Simulation summary

| Formula | Space group | Functional | Result |
|---|---|---|---|
| SrCa₃Pd | Aem2 | r2SCAN | E_f -0.2 eV per atom |
| LaNi₂H₅ | Cmm2 | r2SCAN | atomic volume 9 Å^3/atom |